Calculated properties

the transition state of the gas-phase protolysis PtCl2(CO)2 + CH3C(O)OH → Pt(CH3C(O)O)Cl(CO)2 + HCl, singlet path, step 2 of 2 by ωB97X-D3(BJ) => r_H–Cl (bond formed during the reaction) 1.53 Å, bond order (Mayer) of the H–Cl bond formed on going from reactants to products 0.57
reaction Ru(Me-amd)2(CO)2* + H* → Ru(Me-amd)(CO)2* + HMe-amd* on Ru(0001) precovered with 5.0 H per nm², 1.59 nm² cell, HMe-amd: N,N'-dimethylacetamidine, Me-amd: N,N'-dimethylacetamidinate by harmonic transition-state theory on RPBE//rev-vdW-DF2 (remark: the barrier may be far too high, as the path may not begin at the reactant's lowest pose; the saddle has no imaginary mode on a rigid slab; the search may have missed a lower arrangement of the layer; the barrier may be too low, as DFT didn't follow the whole path; DFT didn't follow the whole path; may be too fast, as any rise to the separated fragments isn't counted) => 200 °C forward rate constant per site at unit coverages, log10(k/s⁻¹) 4.7, 300 °C forward rate constant per site at unit coverages, log10(k/s⁻¹) 6.5, 400 °C forward rate constant per site at unit coverages, log10(k/s⁻¹) 7.7
P42/nmc ZrO₂ containing 3.12 cation% Mg, compensating O vacancies on 1.56% and further uncompensated O vacancies on 3.12% of the O sites, fully relaxed Zr₃₁MgO₆₁ supercell, one special quasi-random structure by r2SCAN+rVV10 (remark: not checked against measurements) => one third of the trace of the optical dielectric tensor 5.52
a-Al₂O₃ (7.2 F/nm²), etch step *AlF2 + *O + HF(g) + H2O(g) → *AlF2-F + *O-H + H2O(g), where F is shared with Al (HF splitting its H-F bond over AlF2 and O, with H2O as the proton's relay), initial bonded neighbors of the site's Al atom: F 1.65 Å, F 1.72 Å, O 1.79 Å, O 1.82 Å, 1.11 nm² slab cell by HSE06-D3(BJ)//r2SCAN+rVV10 (remark: not checked against measurements; a higher saddle may lie on the way; one patch of a glass that a learned potential made; one site of one small amorphous model; other bonds change too; the barrier may be largely the molecule's release from another site; the molecule first splits at other atoms; the saddle covers only a later part of the step; the saddle covers only part of the step; the surface is metastable, as it has a lower form) => activation energy E_a of the reverse reaction from an intermediate 0.49 eV